crystal, symmetry, theory, atomic volume [Å3/atom]
TlTi2SbS4, R-3m, DFT (r2SCAN), 21.9